formula  symmetry  theory  remark  energy of mixing from WSiO4 and TiSiO4 in the I41md structure [meV/atom]
O8 Si2 Ti1 W1  Imm2  r²SCAN  doubtful: the cell and its end members may not have kept one structure  -24.82